Within HISS, Ni3Ge(100) in I4/mmm, tetragonal (3.6 Å film) (remark: doubtful) is found to have a D(E) averaged from about 0.2 eV below to about 0.2 eV above E_F of 0.522 states/eV per atom. Zr3O(10-10) in R-3c, rhombohedral (8.1 Å film) was studied in r2SCAN+rVV10, where its D(E) averaged from about 0.2 eV below to about 0.2 eV above E_F equals 0.631 states/eV per atom. Y2CoAg in P4/mmm, tetragonal was studied in LDA+SOC, where its D(E) averaged from about 0.2 eV below to about 0.2 eV above E_F equals 0.913 states/eV per atom, its maximum local spin moment equals 0.207 μB and its largest magnitude of the atomic orbital moment μ_L equals 0.011 μB. Within DFT-PBEsol, Mn2Fe3Co2 in C2/m is found to have a D(E) averaged from about 0.2 eV below to about 0.2 eV above E_F of 1.315 states/eV per atom, a spin polarisation near the Fermi level of 0.13 %, a Hill shear modulus of 99.97 GPa, an aggregate Young's modulus Y (VRH) of 260.7 GPa, a maximum local spin moment of 2.494 μB and a polycrystalline Poisson's ratio ν (Hill average) of 0.304. Within N12, a (101)-oriented film of LaPd4In2 (about 9 Å thick (on the ordered crystal's own axes), with Sn for the outermost In) is found to have a D(E) averaged from about 0.2 eV below to about 0.2 eV above E_F of 0.454 states/eV per atom. TiTa2Mo3(110) in P4/mmm, tetragonal (6.7 Å film) was studied in DFT-PBEsol, where its D(E) averaged from about 0.2 eV below to about 0.2 eV above E_F equals 1.064 states/eV per atom. Mg2Ru2Sn(100) in P4/mbm, tetragonal (13.2 Å film) was studied in DFT-PBEsol, where its D(E) averaged from about 0.2 eV below to about 0.2 eV above E_F equals 0.949 states/eV per atom. SrLaO4(010) in Cm, monoclinic (10.1 Å film) was studied in DFT-PBEsol, where its D(E) averaged from about 0.2 eV below to about 0.2 eV above E_F equals 1.121 states/eV per atom. Within v2-sregTM, the (110) surface of Sc3ZrPd2 in P4/mmm (9.3 Å film) (remark: doubtful) is found to have a D(E) averaged from about 0.2 eV below to about 0.2 eV above E_F of 0.818 states/eV per atom. The (101) surface of Pt4PdNi5 in P4/mmm (10.6 Å film) was studied in DFT-r2SCAN, where its D(E) averaged from about 0.2 eV below to about 0.2 eV above E_F equals 0.818 states/eV per atom, its spin polarisation near the Fermi level equals -49.74 % and its maximum local spin moment equals 1.151 μB. A (100)-oriented film of CaBi2F8 (about 8 Å thick (on the ordered crystal's own axes), with Br for the outermost F) was studied in BEEF-vdW, where its D(E) averaged from about 0.2 eV below to about 0.2 eV above E_F equals 0.285 states/eV per atom. Within DFT-PBEsol, Au3Ag3Al2(10-10) in P-62m, hexagonal (6.3 Å film) is found to have a D(E) averaged from about 0.2 eV below to about 0.2 eV above E_F of 0.339 states/eV per atom. Within N12, the (010) surface of PdAgS4 in P2/c (7.7 Å film) is found to have a D(E) averaged from about 0.2 eV below to about 0.2 eV above E_F of 0.589 states/eV per atom. Within HISS, Ni2In3(11-20) in P-3m1, trigonal (6.5 Å film) is found to have a D(E) averaged from about 0.2 eV below to about 0.2 eV above E_F of 0.344 states/eV per atom. The (10-10) surface of MgCuP in P-62m (16.3 Å film) was studied in BEEF-vdW, where its D(E) averaged from about 0.2 eV below to about 0.2 eV above E_F equals 0.084 states/eV per atom. CoNi4(001) in I4/m, tetragonal (6.9 Å film) was studied in DFT-HSE06 (remark: doubtful: the cells may be in different spin or electronic states, so their differences needn't come from the stated change), where its D(E) averaged from about 0.2 eV below to about 0.2 eV above E_F equals 0.171 states/eV per atom, its spin polarisation near the Fermi level equals 44.52 % and its maximum local spin moment equals 2.206 μB.